Simulation summary

We ran DFT (PBEsol) on In4 La1 Rh1 Si2 (P4/mmm) and found that its atomic volume is 22 Å3/atom.
When Co2 Ge6 Ni3 Pt1 (Pm) is calculated with r2SCAN meta-GGA, the atomic volume is 13 Å3/atom.
We ran PBE0 on Ba4Zr3S10 (I4/mmm) (+3% uniaxial strain along [110]) and found that its atomic volume is 27 Å3/atom.
When Ca2 O6 Ta1 Ti1 (R3) is calculated with MACE-MPA-0 (machine-learned potential), the atomic volume is 12 Å3/atom.
When Ag4 Au1 (Immm) is calculated with optPBE-vdW, the atomic volume is 18 Å3/atom.
We ran PET-MAD-S 1.6 (machine-learned potential) on Ag2SnSSe2 (Cmc21) and found that its atomic volume is 27 Å3/atom.
When Al1 Co6 (R-3) (at 3 GPa) is calculated with DFT (PBEsol), the atomic volume is 11 Å3/atom.
We ran DFT (PBEsol) on Ga3 In2 P4 Sb1 (R3m) and found that its atomic volume is 24 Å3/atom.
We ran r2SCAN meta-GGA on MgSn3S4 (R-3m) and found that its atomic volume is 23 Å3/atom.
We ran r2SCAN meta-GGA on InGa3AsPSb2 (I212121) and found that its atomic volume is 26 Å3/atom.
We ran TM on Ag1 Au2 In1 Sb2 (P-4m2) and found that its atomic volume is 23 Å3/atom.
We ran DFT (PBEsol) on Ta5C3P2 (R-3m) (+3% uniaxial strain along [0001]) and found that its atomic volume is 13 Å3/atom.
We ran PET-OMat-S (machine-learned potential) on Ni5 Pt3 (R-3m) (at 2.5 GPa) and found that its atomic volume is 13 Å3/atom.
When Ni3PdPt4Pb4 (I4mm) (-3% biaxial strain in the (100) plane) is calculated with PET-OMat-S (machine-learned potential), the atomic volume is 18 Å3/atom.
When Na2 Se4 Si1 Zn1 (I-4) (at 2 GPa) is calculated with r2SCAN meta-GGA, the atomic volume is 24 Å3/atom.
We ran GFN1-xTB (tight binding) on Bi2 Se1 (P-3m1) and found that its atomic volume is 29 Å3/atom.